First-principles data

Al$_8$SbAs$_7$ (space group #216), substitutional Pd on the Al site (Pd$_{\mathrm{Al}}$), an ordered alloy, on the 16e site with 3 As + 1 Sb neighbours at a mean 2.49 Å by r²SCAN (remark: this charge state isn't settled) -> Bader charge of the Pd atom in charge state -1 -0.25 e